formula, symmetry, system, theory, remark, result
LaYH6O6, "P-6, hexagonal", -, PBE, -, reciprocal of the direction-averaged inverse hole effective mass 1.026 m₀
LiAg3O2, R-3m, -, PBE, -, reciprocal of the direction-averaged inverse hole effective mass 0.593 m₀; GH 6.61 GPa; Hill-averaged Young's modulus 19.18 GPa; C11 72.28 GPa; C12 61.21 GPa
Sn2BiTaO6, "Pmm2, orthorhombic", -, PBEsol, doubtful, reciprocal of the direction-averaged inverse hole effective mass 2.213 m₀
CuPt-ordered GaP0.5As0.5, -, -, PBE+D3, -, reciprocal of the direction-averaged inverse hole effective mass 0.121 m₀
ordered GaTeCl0.5I0.5, -, "two-dimensional structure, +3% in-plane biaxial strain", PBEsol, -, reciprocal of the direction-averaged inverse hole effective mass 0.399 m₀; strain-induced change in total energy 8.729 meV/atom; mean in-plane 2D stress (positive = tensile) 1.217 N/m
Pb9TiO11, "P4, tetragonal", -0.75% biaxial strain parallel to (001), LDA, -, reciprocal of the direction-averaged inverse hole effective mass 1.561 m₀
Pd3Nb2Se8, "Pbam, orthorhombic", -, r2SCAN, -, reciprocal of the direction-averaged inverse hole effective mass 0.740 m₀
h-BN, -, +2.4% biaxial strain parallel to (0001), LDA, doubtful, reciprocal of the direction-averaged inverse hole effective mass 0.927 m₀
ordered In0.5Ga0.5Se0.5Te0.5, "R3m, rhombohedral", -, PBEsol, -, reciprocal of the direction-averaged inverse hole effective mass 0.110 m₀
Li2TaPO6, "R-3, rhombohedral", -, r2SCAN, -, reciprocal of the direction-averaged inverse hole effective mass 2.706 m₀
ordered CdTe0.75Se0.25, "P-43m, cubic", -, PBEsol, -, reciprocal of the direction-averaged inverse hole effective mass 0.125 m₀
AlN, F-43m, -, LDA, doubtful, reciprocal of the direction-averaged inverse hole effective mass 0.664 m₀
ordered Mg0.75Zn0.25O, "Pm-3m, cubic", -4.5% strain applied along the [111] axis, PBE, doubtful, reciprocal of the direction-averaged inverse hole effective mass 0.959 m₀
Cd2TeSe, Cm, -, r²SCAN+D3(BJ), -, reciprocal of the direction-averaged inverse hole effective mass 0.253 m₀
ordered GeS0.25Se0.5Te0.25, "Pm, monoclinic", +2% biaxial strain parallel to (001), r²SCAN+rVV10, -, reciprocal of the direction-averaged inverse hole effective mass 0.470 m₀
SnO2, "Fd-3m, cubic", external pressure of 1.5 GPa, WC, doubtful, reciprocal of the direction-averaged inverse hole effective mass 3.141 m₀
MgZnO2, C2/m, -, PBEsol, doubtful, reciprocal of the direction-averaged inverse hole effective mass 1.030 m₀
Al6PAs3Sb2, P3m1, at 4 GPa, r2SCAN, -, reciprocal of the direction-averaged inverse hole effective mass 0.285 m₀
ordered Ti0.5Hf0.5O2, "Cmmm, orthorhombic", -0.8% biaxial strain parallel to (001), PBEsol, -, reciprocal of the direction-averaged inverse hole effective mass 1.896 m₀; strain-induced change in total energy 1.896 meV/atom; average in-plane stress (tensile positive) -3.106 GPa
ordered Hf0.25Ti0.75O2, "Cmmm, orthorhombic", "biaxially strained by +3% in the (100) plane, cell otherwise fixed", GLLB-SC, -, reciprocal of the direction-averaged inverse hole effective mass 3.196 m₀
ordered BiI0.5Br0.5, "Cm, monoclinic", shear strain of +3% between the [100] and [010] directions, PBE+D3(BJ), -, reciprocal of the direction-averaged inverse hole effective mass 0.528 m₀; strain-induced change in total energy 1.660 meV/atom; shear stress τ 0.477 GPa
Li2CdSiSe4, "I-4, tetragonal", -, PBEsol, -, reciprocal of the direction-averaged inverse hole effective mass 0.910 m₀
ordered YSc0.5In0.5N2, "R-3m, rhombohedral", -, WC, -, reciprocal of the direction-averaged inverse hole effective mass 0.428 m₀
WSeTe, "P63mc, hexagonal", -1% strain applied along the [11-20] axis, TASK, -, reciprocal of the direction-averaged inverse hole effective mass 0.850 m₀
cubic CaTiO3, "Pm-3m, cubic", -, PBE, doubtful, reciprocal of the direction-averaged inverse hole effective mass 1.282 m₀
SnSi2O6, "C2, monoclinic", +1.6% biaxial strain parallel to (001), GLLB-SC, doubtful, reciprocal of the direction-averaged inverse hole effective mass 3.798 m₀
ordered Ge2.5Si0.5N4, "F-43m, cubic", -3% biaxial strain parallel to (001), PBEsol, doubtful, reciprocal of the direction-averaged inverse hole effective mass 0.691 m₀
tetragonal RbTaO3, -, -, LDA, doubtful, reciprocal of the direction-averaged inverse hole effective mass 1.395 m₀
K2ReCl3Br3, "R3m, rhombohedral", -, r2SCAN, -, reciprocal of the direction-averaged inverse hole effective mass 2.006 m₀; maximum local spin moment 2.513 Bohr magnetons
CoMgAl4O8, "F-43m, cubic", -, PBEsol, -, reciprocal of the direction-averaged inverse hole effective mass 4.003 m₀; maximum local spin moment 2.516 Bohr magnetons
matlockite-type BaFCl, -, external pressure of 3 GPa, PBEsol, -, reciprocal of the direction-averaged inverse hole effective mass 1.277 m₀
ZrTiO4, Pmn21, +2% biaxial strain in the (001) plane, LDA, doubtful, reciprocal of the direction-averaged inverse hole effective mass 2.463 m₀